{"compound": "Mg3B6C8", "space_group": "C2/c", "method": "r²SCAN", "E_f [eV per atom]": -0.17}
{"compound": "RuY2O6", "space_group": "C2/c", "method": "r²SCAN", "highest magnetic moment on any atom [μ_B]": 0.85, "magnetization [T]": 0.00, "energy of the lowest non-ferromagnetic order relative to the ferromagnetic state [meV per magnetic atom]": -12}
{"compound": "MgHfZn2", "space_group": "Pmm2", "method": "r²SCAN", "V/N [A^3/atom]": 18.0}
{"compound": "full-Heusler CrCo2Ge", "method": "r²SCAN+rVV10", "bulk modulus K [GPa]": 229}
{"compound": "Pt3Ge", "space_group": "I4/mcm", "method": "r²SCAN", "V/N [A^3/atom]": 15.3}
{"compound": "In5Si2", "space_group": "C2/m", "method": "r²SCAN", "E_f [eV per atom]": 0.02}
{"compound": "Ni3MoP5", "space_group": "Pmn21", "method": "r²SCAN+rVV10", "ρ [g/cm^3]": 5.99, "energy of cohesion [eV per atom]": 4.75, "density of states at the Fermi level [per eV per atom]": 0.403}
{"compound": "Li2CuSiO4", "space_group": "C2/c", "method": "r²SCAN", "theoretical E_g [eV]": 1.74}
{"compound": "Al3SbO6", "space_group": "P-3", "method": "r²SCAN+rVV10", "ρ [g/cm^3]": 4.46, "ΔE vs. competing phases [meV/atom]": 28, "energy of cohesion [eV per atom]": 5.98}
{"compound": "Bi3ScAs4", "space_group": "P3m1", "method": "r²SCAN+rVV10", "E_f [eV per atom]": -0.39}
{"compound": "LaTi4Pd2", "space_group": "R-3m", "method": "r²SCAN", "E_f [eV per atom]": -0.31}
{"compound": "Ir3Mn", "space_group": "I4/mmm", "method": "r²SCAN", "E_f [eV per atom]": -0.24}
{"compound": "HgSrSb2O7", "space_group": "Imma", "method": "HSE06", "V/N [A^3/atom]": 13.1}
{"compound": "Be2Co3V", "space_group": "P-3m1", "method": "r²SCAN", "V/N [A^3/atom]": 9.6}
{"compound": "VMg3O4", "space_group": "P4/mmm", "method": "r²SCAN+U", "V/N [A^3/atom]": 9.5}
{"compound": "Be5Te3Se2", "space_group": "I-4m2", "method": "r²SCAN", "shear modulus G [GPa]": 47, "E-modulus [GPa]": 114}
{"compound": "FeTiB2O6", "space_group": "P2/c", "method": "r²SCAN+U", "V/N [A^3/atom]": 9.3}
{"compound": "Ta4C3", "space_group": "P4122", "method": "r²SCAN", "E_f [eV per atom]": -0.68}
{"compound": "Sc5Pt2Bi", "space_group": "I4/mcm", "method": "r²SCAN", "shear modulus G [GPa]": 17, "E-modulus [GPa]": 46}
{"compound": "Cu3AsTe4", "space_group": "I-42m", "method": "r²SCAN+rVV10", "bulk modulus K [GPa]": 60}
{"compound": "C15 Fe2Y", "method": "r²SCAN", "magnetization μ_0M (r2SCAN) [T]": 0.86}
{"compound": "WYN3", "space_group": "Cmme", "method": "r²SCAN", "E_f [eV per atom]": -0.96}
{"compound": "W4V5Si7", "space_group": "I222", "system": "spin-paired calculation", "method": "r²SCAN", "ρ [g/cm^3]": 9.23, "energy of cohesion [eV per atom]": 5.87, "density of states at the Fermi level [per eV per atom]": 0.522}
{"compound": "cubic VBaO3", "system": "(2 1 0) slab", "method": "r²SCAN", "remark": "perhaps lowered by a distortion", "surface energy σ [J/m^2]": 0.73}